Calculated properties

Q: What does DFT (r2SCAN) give for HgAgCsSe2 (Cmme)?
A: The enthalpy of formation is -0.64 eV/atom.

Task: estimate the DFT (r2SCAN) result for TiSrF5 (P21/c).
Answer: enthalpy of formation -3.89 eV/atom

Task: estimate the DFT (r2SCAN) result for Ga4Au3IrLa2 (P4mm).
Answer: enthalpy of formation -0.77 eV/atom

Task: estimate the DFT (r2SCAN) result for NiP3O9 (P1).
Answer: enthalpy of formation -2.01 eV/atom

Task: estimate the hybrid DFT (HSE06) result for MgSiF6 (Fm-3m).
Answer: enthalpy of formation -3.50 eV/atom

Q: What does r2SCAN+rVV10 give for RbNaPb2Se3 (P-1)?
A: The enthalpy of formation is -0.91 eV/atom.

Q: What does r2SCAN+rVV10 give for CrMn2F6 (P21/c)?
A: The enthalpy of formation is -2.83 eV/atom.

Task: estimate the r2SCAN+U result for Mg3NiO4 (P4/mmm).
Answer: enthalpy of formation -2.60 eV/atom

Q: What does DFT (r2SCAN) give for CsRbNa4O3 (I4mm)?
A: The enthalpy of formation is -1.25 eV/atom.

Task: estimate the r2SCAN+U result for TlCrS2O8 (C2/m).
Answer: enthalpy of formation -1.73 eV/atom

Task: estimate the DFT (r2SCAN) result for ordered CrAs0.5P1.5 (C2/m).
Answer: enthalpy of formation -0.37 eV/atom

Task: estimate the r2SCAN+rVV10 result for SrBaH3Cl (P3m1).
Answer: enthalpy of formation -1.27 eV/atom